{"formula": "LuScTa2O8", "sg": "#5", "case": "lattice fixed to that of YLuTa2O8", "xc": "PBEsol", "lowest zone-center optical phonon frequency (negative if imaginary) [cm⁻¹]": 92.16, "average ε_∞": 5.054, "direction-averaged n(0)": 2.248}
{"formula": "LiZnSbO4", "sg": "#82", "xc": "HSE06", "enthalpy of formation [eV per atom]": -1.51}
{"formula": "Sr2AlAsO6", "sg": "Fm-3m", "xc": "r2SCAN", "enthalpy of formation [eV per atom]": -2.69}
{"formula": "CsCl2", "sg": "#12", "xc": "PBE0", "calculated bandgap [eV]": 4.87}